Calculated properties

Compound & Case & Method & Remark & Result \\
\hline
bare non-crystalline Al$_2$O$_3$ & surface Al atom (bonded to 5 O; 3.0 Å below the adsorbate-free surface's top heavy atom) beside reacted ZnEt2 (split into C2H5Zn (on O) and C2H5 (on Al)), adsorbed at a surface density of 0.90 × 10¹⁴ per cm² & r²SCAN ΔSCF on r²SCAN+rVV10 geometries & its lab check passed, but had no case like this; one small patch, and a learned potential made the glass; its calibration, in a metal, may not carry over; other products may be lower & Al 2p3/2 binding energy (referenced to the vacuum level of the adsorbate-free surface, calibrated to one measured line) 80.03 eV \\
clean (10-10)-oriented AlN surface & Al atom (in C4H10Al; bonded to 2 C, and to 2 N of the surface) of reacted AlEt3 (split into C4H10Al (on Al and N) and C2H5 (on Al)), adsorbed at a surface density of 1.08 × 10¹⁴ per cm² & PBEsol ΔSCF on r²SCAN+rVV10 geometries & its lab check passed, but had no case like this; its calibration, in a metal, may not carry over; other products may be lower & Al 2p3/2 binding energy (referenced to the vacuum level of the adsorbate-free surface, calibrated to one measured line) 78.36 eV \\
bare Al(111) & surface Al atom (bonded to 9 Al, and to Si of the adsorbate; level with the adsorbate-free surface's top heavy atom) beside the adsorbed product of the step SiH2Cl* → SiH2* + Cl* (earlier: SiH2Cl2 dissociates at its bond to Cl), coverage 0.91 per nm² & PBEsol ΔSCF on r²SCAN+rVV10 geometries & its lab check passed, but had no case like this; the product may have lower forms & Al 2p3/2 binding energy (referenced to the Fermi level, calibrated to one measured line) 72.92 eV; ΔE$_B$(Al 2p3/2) relative to the substrate line 0.27 eV \\